| compound | case | functional | remark | adsorbate-induced vacuum level shift relative to the adsorbate-free surface [eV] |
|---|---|---|---|---|
| clean α-Al₂O₃(0001) | intact adsorbed HfCl4, coverage 0.73 per nm² | r²SCAN on r²SCAN+rVV10 geometries | at best metastable, as a reacted form is lower | 0.52 |
| bare Si(100) slab with p(2×2) dimer buckling | reacted HI (split into I (on Si) and H (on Si)), coverage 0.85 per nm² | r²SCAN on r²SCAN+rVV10 geometries | other products may be lower | 0.03 |